Simulation summary

formula, space group, case, functional, remark, result
vdW bilayer of In2S3 with α-In2Se3-type layers stacked AcBbA BcCaB and their four-coordinate sides in contact, -, "+4% in-plane biaxial strain, sites labeled bottom to top, uppercase for anions and lowercase for cations", LDA, not checked against measurements, interlayer distance between facing atomic planes 2.718 angstrom; electrostatic potential step Δφ across the slab (vacuum above minus below) 69.8 mV; interlayer shear phonon frequency with the layers treated as rigid 18.9 cm⁻¹; rigid-layer compressional mode frequency 27.8 cm⁻¹; V_top − V_bottom (mean electrostatic potential at each layer's atoms) 67.7 mV
β-Si3N4, P63/m, "Pb_Si defect, uncharged defects, mean over crystal directions", PBEsol (partly with r2SCAN force constants) + T-matrix and Boltzmann transport, the same calculation in r2SCAN missed its lab check; this method makes the pure crystal's conductivity far too high; a defect's relative effect may be much too large, defect concentration for a 10% reduction in lattice thermal conductivity at room temperature 1.6e+18 per cm³; defect concentration for a 50% reduction in lattice thermal conductivity at room temperature 2.8e+19 per cm³
(101) surface of α-cristobalite SiO2 with a single-silanol density of 4.9 nm⁻², -, "C atom (in C5H7CuO2; bonded to 3 H and C; one of 2 alike) of the adsorbed product of the step O-H* + Cu(acac)2 → O-Cu(acac)* + Hacac, 0.61 nm⁻² coverage", HSE06 ΔSCF on r2SCAN+rVV10 geometries, "its lab check passed, but had no case like this; the product may have lower forms", "C 1s core ionization energy (relative to the vacuum level of the surface with no adsorbate, calibrated using one experimental peak) 290.93 eV"
cleavage of the Si-N bond in Si(NH2)(OH)2-NHSiH3 (Si3N4 cluster model) by aqueous F⁻ in the presence of NH4⁺, -, "associative reaction path, 1 M etchant as a preformed complex, 3 added explicit waters", LC-ωPBE-D3(BJ)/SMD//B3LYP-D4, "this method missed its lab check; probably overstates the barrier, as another protonated group would leave first; ωB97M-V's Si-N barriers are far below those from measured etch rates", maximum Gibbs energy rise from the reactants or any on- or off-path minimum to a later transition state at 25 °C 55.7 kJ/mol; log10 of the Eyring rate constant per bond (s⁻¹) at 25 °C and 1 M preassociated etchant 3.0
alpha-Al2O3, -, "Rh_Al defect, charge -3, spin 1/2, about C1 symmetry, nucleus: O with 3 Al at 1.77 to 1.87 Å and 1 Rh at 2.06 Å, 2.06 Å from the atom with the most spin", HSE06, this charge is never the stable one, ¹⁷O isotropic hyperfine coupling constant -2.65 MHz; ¹⁷O dipolar hyperfine coupling T (A∥ = a_iso + 2T) -4.29 MHz; ¹⁷O nuclear quadrupole coupling e²Qq/h -1.72 MHz; EFG asymmetry parameter η 0.32; Voronoi atomic spin population ρ 0.026 electrons; p-orbital spin population in the atom's PAW sphere 0.010 electrons
luzonite Ga3AlAs4, P-43m, "Pd_i defect, chemically ordered alloy, elemental reservoirs (Δμ_i = 0 for all species)", rev-vdW-DF2 with HSE06 band edges, a lower state may be missing; not checked against measurements, formation energy with the Fermi level at midgap 1.20 eV; most stable charge state with the Fermi level at midgap 0.00 e
monoclinic ZrO2, P21/c, "Sc_Zr defect, spin-1 center in the +1 charge state, symmetry close to C1", PBEsol on HSE06 geometries, "a lower, rearranged state exists", sum of O atomic spin populations 2.08 electrons; sum of Sc atomic spin populations -0.02 electrons; sum of Zr atomic spin populations -0.06 electrons
amorphous InZnO_x (In/Zn = 1/2), -, "O atom (bonded to 2 In and 2 Zn; 3.29 Å from the defect) at an O vacancy (charge 0; the missing O was bonded to 2 In and 2 Zn; nearest metals In at 1.7 Å, Zn at 2.1 Å, Zn at 2.4 Å, In at 2.6 Å and Zn at 3.2 Å)", LAK on r2SCAN geometries, such values missed their lab check; a learned potential made the glass; it may ionize in a larger cell, ¹⁷O QCC (C_Q) 1.94 MHz
As2Se3, C2/m, "Li_As defect, Wyckoff letter i, multiplicity 4, bonded to 6 Se, mean bond length 2.68 Å", r2SCAN+rVV10, -, QTAIM charge of the Li atom with the defect in the 0 charge state 0.88 e; QTAIM charge of the Li atom with the defect in the -2 charge state 0.88 e
HfZrO4, Pc, "Ti_Hf–H_i center, polar orthorhombic phase, Hf and Zr in alternate (001) planes, charge -2, spin 1/2, about C1 symmetry, nucleus: Zr with 7 O at 2.05 to 2.25 Å, 3.42 Å from the atom with the most spin", DD-PBE0 on HSE06 geometries, hardly checked against measurements for such a metal; the isotropic part lacks core polarization, axial hyperfine parameter b of ⁹¹Zr (defined by A∥ = a + 2b) 0.19 MHz
SiO2 on Si0.75Ge0.25(001) pseudomorphic to Si, -, "Si dangling bond (backed by two Si and one Ge, a model of the Pb1 centre) with added OH (charge 0; 0.2 Å into the amorphous SiO2 from the interface; nearest its centre are O at 0.5 Å, H at 1.0 Å and Si at 1.3 Å) in a stack", PBEsol on HSE06 geometries, atoms' shifts narrowly missed their lab check; one small model of the interface; the alloy is an ordered stand-in, "initial-state Ge 2p BE with the defect minus that without it, for one atom 3.2 Å from the defect center -0.05 eV; initial-state Si 2p BE with the defect minus that without it, for one atom 3.2 Å from the defect center 0.13 eV; initial-state O 1s BE with the defect minus that without it, for one atom 3.3 Å from the defect center 0.11 eV; initial-state ΔBE(Si 2p) due to the defect (single atom, lower ΔBE of 2 site types 3.5 Å from defect center) -0.05 eV; initial-state Si 2p BE shift due to the defect for the atom with the higher of 2 distinct values 3.5 Å from its center 0.17 eV; initial-state ΔBE(O 1s) due to the defect (single atom, lower ΔBE of 2 site types 3.5 Å from defect center) -0.14 eV"
SiHCl3 adsorbed on the Si-terminated (10-12) face of NbSi2 after preadsorption of 3.9 N(CH3)2 species per nm², -, cell cross-section 1.53 nm^2, RPBE//rev-vdW-DF2, the same calculation in rev-vdW-DF2 missed its lab check on clean surfaces, "surface binding energy of the adsorbate, E_b (negative if bound) 0.25 eV"
reaction CH3OH* + O* → CH3O* + OH* on Ru(10-15) precovered with 8.9 O per nm², -, cell cross-section 1.35 nm^2, r2SCAN+rVV10//rev-vdW-DF2, "the same calculation in rev-vdW-DF2 missed its lab check on clean surfaces' barriers; the layer rearranges into a higher form than its reference, and a lower one may exist; the search may have missed a lower arrangement of the layer; a lower minimum lies just before the saddle", "E_TS − E_IS, with the reactants adsorbed separately as the initial state 0.05 eV"
amorphous GaZnO_x (Ga/Zn = 2/1), -, "Zn atom (bonded to 4 O; 3.99 Å from the defect) at interstitial H (charge +1; as a hydroxyl; nearest metals Ga at 2.3 Å, Zn at 2.4 Å, Ga at 2.5 Å, Ga at 2.5 Å and Zn at 2.6 Å)", HSE06 on r2SCAN geometries, such values missed their lab check; a learned potential made the glass, C_Q(⁶⁷Zn) -25.7 MHz
monoclinic (P21/c) Hf0.5Zr0.5O2 with Sc on 6.25% of the cation sites and H on 3.12% of the anion sites, -, "stress-free, one quasi-random Hf15Zr15Sc2O62H2 cell", HSE06 on r2SCAN+rVV10 geometries, not checked against measurements, computed band gap (counting any defect levels) 5.47 eV
Co, Fm-3m, "step running along the [010] direction on the (100) facet, vicinal (301), 5.2 Å terraces, step height 1 ML, no reconstruction, Co site with CN = 6 for r_cut = 2.94 Å", PBEsol, -, outward displacement from the bulk position normal to the vicinal surface -0.13 angstrom; mean bond-length relaxation (d − d_bulk)/d_bulk -3.0 %; centre of the occupied d band (ε_d − E_F) -2.05 eV; site-resolved magnetic moment 1.89 μ_B